Calculated properties

Task: estimate the PBEsol ΔSCF on r2SCAN+rVV10 geometries result for an F atom (bonded to 3 Mo of the surface; one of 4 alike) of reacted SF4 (split into S (on Mo) and 4 × F (on Mo)) on pristine Mo(110) (coverage 0.89 × 10¹⁴ cm⁻²) (remark: not checked against measurements; other products may be lower).
Answer: ΔEB(F 1s) + Φ(adsorbate-free surface), relative to the average over 4 F bonded to S in gaseous SF4 -4.37 eV

Q: What does RPBE ΔSCF on r2SCAN+rVV10 geometries give for an F atom (bonded to C; one of 6 alike) of intact adsorbed hexafluoroacetylacetone (enol) on TiN(111), with a full layer of NH in the places of the next N (coverage 1.08 per nm²) (remark: not checked against measurements; an idealized termination; a bond of the surface opens)?
A: The core-level F 1s binding-energy shift (relative to F bonded to C in gaseous Hhfac, a mean over 6 such atoms, after adding the adsorbate-free surface's work function) is -3.86 eV.

Task: estimate the CCSD(T) with a fixed core hole on r2SCAN+rVV10 geometries result for an F atom (bonded to Al) of gaseous fluorodimethylaluminium (AlMe2F) (free molecule) (remark: its lab check passed, but lacked some of these elements).
Answer: ΔBE(F 1s) vs. F bonded to H in HF(g) -2.85 eV

Task: estimate the RPBE ΔSCF on r2SCAN+rVV10 geometries result for an F atom (bonded to Pt of the surface; one of 2 alike) of reacted XeF2 (split into Xe (on Pt) and 2 × F (on Pt)) on pristine Pt(111) (coverage 0.94 × 10¹⁴ cm⁻²) (remark: not checked against measurements; other products may be lower).
Answer: F 1s binding energy shift relative to F bonded to Xe in gas-phase XeF2 (work function of the adsorbate-free surface added) -4.24 eV

Q: What does HSE06 ΔSCF on r2SCAN+rVV10 geometries give for an F atom (bonded to C, and to La of the surface) of intact adsorbed hexafluoroacetylacetone (enol) on hexagonal La2O3 with a bare (0001) surface (coverage 0.83 × 10¹⁴ cm⁻²) (remark: not checked against measurements; a little less sure, as it converged slowly)?
A: The F 1s binding energy shift with respect to F bonded to C in Hhfac vapor, average of 3 like atoms is -1.73 eV.